First-principles data

Compound, Space group, Case, Method, Remark, Result
CrAs₂, Pnn2, "Cr_As×, supercell of 36 atoms", B3LYP, -, calculated largest gap near E_F 0.616 eV; calculated energy separation between the highest filled and lowest empty states 0.616 eV; total spin magnetic moment of the cell 1 μB; maximum spin magnetic moment on a single atom 2.878 μB
CoTeBr, C2/m, "two-dimensional (2D) nanosheet, number of layers: 1", HSE06, -, calculated min. direct gap 2.146 eV
UCuPO, P4/nmm, "(100) face, 7.4 Å thick layer", PBEsol, -, N(E) within ~0.2 eV of E_F 1.217 states/eV per atom; spin polarisation of the electronic states near the Fermi level 90.32 %; maximum spin magnetic moment on a single atom 1.545 μB
URhIn, P6̄2m, "(101̄0) face, 18.5 Å thick layer", LDA, doubtful: it includes the strain energy of another functional's geometry, surface formation energy 1.68 J m-2
ZnTe, -, "Sn_Zn, 1 of 16 replaced", HSE06, doubtful: it includes the strain energy of another functional's geometry, energy of substitution 1.95 eV
Sc₄ZrO, P1̄, "V_Sc× (14-fold site), supercell of 36 atoms", r²SCAN+SOC, -, N(E) within ~0.4 eV of E_F 1.060 states/eV per atom
Al₅Se₈, -, "(001)-oriented film, roughly 10 angstroms thick", r²SCAN, -, N(E) within ~0.2 eV of E_F 0.324 states/eV per atom
ordered Sn₀.₂₅Ge₀.₇₅, R3m, "P_Ge (next to 4 Ge), 4.76% P doping", PBEsol, -, N(E) within ~0.4 eV of E_F 0.180 states/eV per atom
Ga3Al5PAs7, Pm, "neutral As vacancy (site 7 of 7), 32-atom cell", PBEsol, -, mean outward displacement of first-shell atoms from the defect site -0.289 Å; max. displacement of host atoms 0.392 Å
La₄PdAg₃, Pmm2, "V_Ag× (site 3 of 3), 32-atom supercell, referenced to the pure elements", r²SCAN, -, formation energy 1.17 eV
TaV₅C₄, C2/m, "(100) face, 12.3 Å thick layer", WC, -, work function 4.04 eV
Y₆Te₃Se₂, C2/m, "S_Se, 1 of 6 replaced", LDA, doubtful: it includes the strain energy of another functional's geometry, energy of substitution -0.80 eV
MnAl, P4/mmm, "(101) face, 10.7 Å thick layer", HSE06, -, calculated band-gap energy 0.00 eV
Sc2PdCuAl4, Amm2, "(010) surface, 10.3 Å film", PBEsol, -, surface formation energy 1.76 J m-2
Mg6Si2N, Fm-3m, "(111) surface, 14.6 Å film", r²SCAN+rVV10, doubtful: it includes the strain energy of another functional's geometry, surface formation energy 0.90 J m-2
Pt2Si, P31m, "Li substituting for Si (9-fold site), 1 in 9", PET-OMat-S (machine-learned potential), -, energy of substitution 0.78 eV
InAl₄PSb₄, I4̄, "(100) face, 9.6 Å thick layer", PET-OMAD-S (machine-learned potential), -, surface formation energy 0.87 J m-2
Cs2Ag2TiS4, P42/mcm, "Sb substituting for Ti, 1 in 4", HSE06, -, energy of substitution 5.44 eV
ordered Sn₀.₅Ge₀.₅Te, C2, "V_Ge× (site 2 of 3), 36-atom supercell, referenced to the pure elements", r²SCAN, doubtful, formation energy 0.04 eV
HfZrNi₃, Cmc2₁, -, r²SCAN, -, density 9.871 g/cm^3; mean nearest-neighbor separation 2.445 Å; lattice constant a 4.937 Å; unit cell dimension b 8.508 Å; c-axis lattice parameter 7.142 Å; average distance from Zr to its 15 nearest neighbors 2.964 Å
V₃Au₂, I4/mmm, -, HISS, -, calculated band-gap energy 0.00 eV
La₂Cu₂O₅, Pbam, "Be_Cu, 1 of 8 replaced", PET-MAD-S 1.6 (machine-learned potential), -, energy of substitution -3.23 eV
Hf6CoPt, Pm-3, -, BEEF-vdW, -, V/N 19.4 A^3/atom
B19 MoPt, -, "(110) face, 5.8 Å thick layer", HSEsol, doubtful: it includes the strain energy of another functional's geometry, surface formation energy 3.34 J m-2